Simulation summary

Al6GaP6Sb in Cm, monoclinic, point defect Hg_Al (site 4 of 6), 1-in-18 replacement by MS0 → computed gap between filled and empty levels 0.000 eV
Sn3GeSi8 in P3m1, neutral Sn vacancy (next to 3 Ge and 1 Sn), 48-atom cell by HSE06 (remark: doubtful: a hybrid seldom loses a moment, so this one has probably kept a false state from its start) → computed gap between filled and empty levels 0.000 eV, net spin moment of the cell 0.000 μB, largest spin moment on one atom 0.000 μB
Mo3RbS3 in P63/m, hexagonal, point defect Mn_Mo, 16.7% Mn substitution by optB88-vdW → computed gap between filled and empty levels 0.092 eV
CrNaCs2F6 in Fm-3m, cubic, neutral point defect v_Cr, calculated in a cell of 40 atoms by revPBE0 → computed gap between filled and empty levels 2.490 eV, net spin moment of the cell 6 μB, largest spin moment on one atom 1.770 μB
AlGa5As2Sb4 in Pmm2, orthorhombic, neutral point defect As_Ga (site 1 of 5), calculated in a cell of 24 atoms by DD-PBE0 (remark: doubtful: the moment doesn't fit the electron count, so bands are partly filled on this k-mesh) → computed gap between filled and empty levels 0.000 eV, net spin moment of the cell 0.691 μB, largest spin moment on one atom 0.068 μB
CuSrBa in P1, triclinic, point defect Zn_Cu (site 2 of 2), 1-in-12 replacement by PBEsol → computed gap between filled and empty levels 0.000 eV
In3Ga3PSb5 in Cm, Pb substituting for In (next to 1 P and 3 Sb), 1 in 9 by MS-B86bl → computed gap between filled and empty levels 0.000 eV
Hf2S3Se in P3m1, trigonal, point defect As_S (site 1 of 6), 16.7% As substitution by r2SCAN+D3(BJ) → computed gap between filled and empty levels 0.000 eV